Simulation summary

crystal & symmetry & system & theory & remark & result \\
\hline
RhTa4V3 & P4/mmm & Ti on the vanadium site (Ti_V) (site 3 of 3), 1/12 substitution & DFT (PBEsol) & - & electronic density of states near the Fermi level (within about 0.4 eV) 1.118 states/eV per atom \\
CuMg3Si2Y3 & P-62m & neutral Mg-on-Si antisite (Mg_Si), supercell of 27 atoms & DFT (PBEsol) & - & electronic density of states near the Fermi level (within about 0.4 eV) 0.450 states/eV per atom \\
Ag3Cu2 & R-3m & - & DFT (PBEsol) & - & electronic density of states near the Fermi level (within about 0.4 eV) 0.286 states/eV per atom \\
InPd6Sb & P-6m2 & - & HSE06 hybrid DFT & - & electronic density of states near the Fermi level (within about 0.4 eV) 0.293 states/eV per atom \\
CSi5Sn6 & Cm & - & r2SCAN meta-GGA & - & electronic density of states near the Fermi level (within about 0.4 eV) 0.108 states/eV per atom \\
ZrNbTi6Si8 & P2/m & neutral Ti vacancy (site 3 of 4), 32-atom cell & DFT (PBEsol) & - & electronic density of states near the Fermi level (within about 0.4 eV) 0.613 states/eV per atom \\
Zr4Ag & I4/mmm & neutral Zr interstitial, 25-atom cell & OFR2 & - & electronic density of states near the Fermi level (within about 0.4 eV) 1.060 states/eV per atom \\
Au3CuIn2Sn3 & P3m1 & - & HISS & - & electronic density of states near the Fermi level (within about 0.4 eV) 0.285 states/eV per atom \\
CaNi3O4 & Pm-3n & S on the O site (S_O), 1/16 substitution & LDA+U & - & electronic density of states near the Fermi level (within about 0.4 eV) 0.075 states/eV per atom \\
LaP4ScY2 & P2/m & Sn on the P site (Sn_P) (next to 1 La, 2 Sc and 3 Y), 1/16 substitution & mBEEF & - & electronic density of states near the Fermi level (within about 0.4 eV) 0.201 states/eV per atom \\
LuNb2ScSi2 & P4mm & - & DFT (PBEsol) & - & electronic density of states near the Fermi level (within about 0.4 eV) 0.777 states/eV per atom; mixing energy relative to ScNbSi and LuNbSi in the P4/nmm structure 3.314 meV per atom \\
AgNi2Cu2 & Fmm2 & - & DFT (PBEsol) & - & electronic density of states near the Fermi level (within about 0.4 eV) 0.879 states/eV per atom; electron spin polarization in an energy window around EF -40.27 %; maximum site-projected spin moment 0.485 μ_B \\
ScSi4TiZr4 & P4/m & - & r2SCAN meta-GGA & - & electronic density of states near the Fermi level (within about 0.4 eV) 0.788 states/eV per atom \\
Ir3La7 & P6_3mc & neutral Ir-on-La antisite (Ir_La) (site 3 of 3), supercell of 40 atoms & DFT (PBEsol) & - & electronic density of states near the Fermi level (within about 0.4 eV) 0.993 states/eV per atom \\
Ba2Mg6Sn3 & P31m & Mn on the Mg site (Mn_Mg) (7-fold site), 1/18 substitution & HSE06 hybrid DFT & - & electronic density of states near the Fermi level (within about 0.4 eV) 0.298 states/eV per atom; electron spin polarization in an energy window around EF -1.45 %; total magnetic moment per cell 4.242 μ_B; maximum site-projected spin moment 4.691 μ_B \\
Y6Co2Zn & Immm & Mn substituting for Co (9-fold site), 1 in 8 & r2SCAN+rVV10 & - & electronic density of states near the Fermi level (within about 0.4 eV) 0.951 states/eV per atom; electron spin polarization in an energy window around EF -16.82 %; total magnetic moment per cell 3.225 μ_B; maximum site-projected spin moment 3.349 μ_B \\
GaMn & R-3m & - & BEEF-vdW & - & electronic density of states near the Fermi level (within about 0.4 eV) 0.720 states/eV per atom; electron spin polarization in an energy window around EF -7.44 %; maximum site-projected spin moment 2.821 μ_B \\
BiIn2Ti5 & I4/mmm & Tl on the In site (Tl_In), 1/8 substitution & DFT (PBEsol) & - & electronic density of states near the Fermi level (within about 0.4 eV) 0.987 states/eV per atom \\
InLa3Pt3Sn2 & Amm2 & - & DFT (PBEsol) & - & electronic density of states near the Fermi level (within about 0.4 eV) 0.418 states/eV per atom; isotropic shear modulus μ (Hill approximation) 48.39 GPa; polycrystalline Young's modulus (Hill) 125.8 GPa; isotropic Poisson ratio (VRH) 0.299; polycrystalline P-wave velocity 3.953 km s⁻¹; speed of sound (shear waves, polycrystal) 2.115 km s⁻¹ \\
CuHf2Zn6 & P-3m1 & - & r2SCAN meta-GGA & - & electronic density of states near the Fermi level (within about 0.4 eV) 0.571 states/eV per atom \\
AlCu3Te4 & I-42m & - & r2SCAN meta-GGA & - & electronic density of states near the Fermi level (within about 0.4 eV) 0.559 states/eV per atom \\
CaMgAgGa & F-43m & Cd substituting for Ag, 1 in 8 & optPBE-vdW & - & electronic density of states near the Fermi level (within about 0.4 eV) 0.424 states/eV per atom \\
AlAu & Cmcm & Ga on the Al site (Ga_Al), 1/12 substitution & DFT (PBEsol) & - & electronic density of states near the Fermi level (within about 0.4 eV) 0.254 states/eV per atom \\
V11Mo & Immm & - & DFT-LDA & - & electronic density of states near the Fermi level (within about 0.4 eV) 1.541 states/eV per atom \\
MnPt4Pd3 & C2/m & - & r2SCAN meta-GGA & - & electronic density of states near the Fermi level (within about 0.4 eV) 1.027 states/eV per atom; electron spin polarization in an energy window around EF 1.51 %; maximum site-projected spin moment 4.163 μ_B \\
CoFe2Ni4 & R3m & - & r2SCAN meta-GGA & - & electronic density of states near the Fermi level (within about 0.4 eV) 0.935 states/eV per atom; electron spin polarization in an energy window around EF -70.95 %; maximum site-projected spin moment 2.788 μ_B \\
CuMg6Pd2 & P-3m1 & - & r2SCAN+rVV10 & - & electronic density of states near the Fermi level (within about 0.4 eV) 0.317 states/eV per atom \\
MoS8V2W & P3m1 & - & r2SCAN+D3(BJ) & - & electronic density of states near the Fermi level (within about 0.4 eV) 0.155 states/eV per atom; electron spin polarization in an energy window around EF -52.29 %; maximum site-projected spin moment 0.950 μ_B \\
IrZr3 & Pm-3n & - & vdW-DF3-opt2 & - & electronic density of states near the Fermi level (within about 0.4 eV) 1.214 states/eV per atom \\
MnNi6Zn & P-6m2 & neutral Ni monovacancy (V_Ni) (site 1 of 2), supercell of 24 atoms & r2SCAN meta-GGA & - & electronic density of states near the Fermi level (within about 0.4 eV) 0.785 states/eV per atom; electron spin polarization in an energy window around EF -48.49 %; total magnetic moment per cell 20.59 μ_B; maximum site-projected spin moment 3.722 μ_B \\
As3Cu4GeSr2 & P-4m2 & - & DFT (PBEsol) & - & electronic density of states near the Fermi level (within about 0.4 eV) 0.308 states/eV per atom \\
Ag4As3Ba2Sn & P-4m2 & - & optPBE-vdW & doubtful & electronic density of states near the Fermi level (within about 0.4 eV) 0.346 states/eV per atom \\